Calculated properties

- InAg₂Mg [Fm3̄m], substitutional Pt impurity at the Ag site, 1 in 16: PBEsol (remark: doubtful) DOS within ~0.4 eV of E_F 0.231 states/eV per atom
- BaRuRhP2 [I-4m2]: SOGGA DOS within ~0.4 eV of E_F 0.406 states/eV per atom